| crystal | symmetry | case | functional | remark | result |
|---|---|---|---|---|---|
| Ta3WO6 | R3 | Ti substituting for Ta (site 3 of 3), 1 in 12 | GGA-PBEsol | doubtful: the cells may differ in a second way, such as a distortion that only some of them made, so their differences needn't come from the stated change | D(E) averaged from about 0.4 eV below to about 0.4 eV above E<sub>F</sub> 0.521 states/eV per atom |
| IrAuSn4 | P4/mmm | (101) surface, 3.8 Å film | HISS | doubtful: it includes the strain energy of another functional's geometry | specific surface energy 0.7 J/m2 |
| TiTa<sub>2</sub>Mo | Immm | Zr<sub>Ta</sub> center, substituted fraction x = 1/18 | GGA-PBEsol | - | energy of substitution 0.5 eV |
| Zr2PtPdGa2 | P-6m2 | (11-20) surface, 8.9 Å film | r²SCAN | - | work function 4.6 eV |
| Li<sub>2</sub>Al<sub>2</sub>Se<sub>3</sub>S | C2 | - | revTPSS | - | CBM effective mass 0.40 m₀ |
| K2AlF6 | P-3m1 | (10-10) surface, 9.7 Å film | SG4 | doubtful: it includes the strain energy of another functional's geometry | specific surface energy 0.2 J/m2 |
| SrCuGe | I4<sub>1</sub>md | - | GGA-PBEsol | - | D(E) averaged from about 0.2 eV below to about 0.2 eV above E<sub>F</sub> 0.465 states/eV per atom |
| Cu<sub>3</sub>Sn | P6<sub>3</sub>/mmc | (0001) surface, 8.5 Å slab | PET-MAD-S 1.6 (machine-learned potential) | - | specific surface energy 1.1 J/m2 |
| Pb<sub>4</sub>SSe<sub>2</sub>Te | P4/mmm | - | SevenNet-0 (machine-learned potential) | - | bulk modulus K 41 GPa |
| SrPdGe<sub>3</sub> | I4mm | Au<sub>Pd</sub> center, substituted fraction x = 1/5 | TM | doubtful: it includes the strain energy of another functional's geometry | energy of substitution 0.8 eV |
| Ti2Ga3 | P4/m | (100) surface, 21.7 Å film | HSE | - | work function 4.1 eV |
| Ga<sub>5</sub>As<sub>2</sub>Sb<sub>3</sub> | I-4m2 | (100) surface, 4.2 Å slab | HSE | - | specific surface energy 0.4 J/m2 |